## 4H-zinc(II) sulfide, indium at the zinc position ($\mathrm{In_{Zn}}$), Wyckoff site 2a, x = 0, y = 0, z = 0
DD-RSH-CAM results
remark: further charges may be stable
transition level above valence band (+1/-1): 3.69 eV
transition level below conduction band (+1/-1): 0.44 eV

## monoclinic HZO (HfZrO$_{4}$) (Pc, no. 7), gallium at the hafnium position adjacent to tantalum at the hafnium position ($\mathrm{Ga_{Hf}}$–$\mathrm{Ta_{Hf}}$), chemically ordered alloy
HSE06 results
remark: some electrons of Ga_Hf–Ta_Hf(-4) may be the host's own; some electrons of Ga_Hf–Ta_Hf(-5) may be the host's own; Ga_Hf–Ta_Hf(-5) may not be converged; the host may rearrange around Ga_Hf–Ta_Hf(-5); the host may rearrange around Ga_Hf–Ta_Hf(-4)
transition level above valence band (-4/-5): 5.47 eV
transition level below conduction band (-4/-5): 0.11 eV